An O atom (bonded to 2 Ga and 1 Zn at 1.83 to 1.93 Å) in low-density amorphous InGaZnO4 (5.53 g/cm³) (defect-free, quenched sample 3) was studied in HSE06 on r2SCAN geometries (remark: such values missed their lab check; a learned potential made the glass), where its C_Q(¹⁷O) equals 5.00 MHz.